Simulation summary

Within DFT-r2SCAN, Pd6Cu5Al (Cmmm) is found to have an imaginary part of the dielectric constant due to interband transitions at 3 eV of 9.4 and an imaginary part of the dielectric constant due to interband transitions at 5 eV of 5.0.
Within DFT-r2SCAN, Ga3NiCa (Cmcm, No. 63) is found to have an imaginary part of the dielectric constant due to interband transitions at 0.5 eV of 52, an imaginary part of the dielectric constant due to interband transitions at 0.75 eV of 54, an imaginary part of the dielectric constant due to interband transitions at 1 eV of 35, an imaginary part of the dielectric constant due to interband transitions at 1.25 eV of 32, an imaginary part of the dielectric constant due to interband transitions at 1.5 eV of 27 and an imaginary part of the dielectric constant due to interband transitions at 2 eV of 19.
Within DFT-r2SCAN, ZnCu2Sc6 (Immm, No. 71) is found to have an imaginary part of the dielectric constant due to interband transitions at 0.5 eV of 80, an imaginary part of the dielectric constant due to interband transitions at 0.75 eV of 56, an imaginary part of the dielectric constant due to interband transitions at 1 eV of 39, an imaginary part of the dielectric constant due to interband transitions at 1.25 eV of 33, an imaginary part of the dielectric constant due to interband transitions at 1.5 eV of 24 and an imaginary part of the dielectric constant due to interband transitions at 2 eV of 14.
Within DFT-r2SCAN, Ni6Mg6Ca (Immm, No. 71) is found to have an imaginary part of the dielectric constant due to interband transitions at 0.5 eV of 67, an imaginary part of the dielectric constant due to interband transitions at 0.75 eV of 40, an imaginary part of the dielectric constant due to interband transitions at 1 eV of 30, an imaginary part of the dielectric constant due to interband transitions at 1.25 eV of 26, an imaginary part of the dielectric constant due to interband transitions at 1.5 eV of 22 and an imaginary part of the dielectric constant due to interband transitions at 2 eV of 14.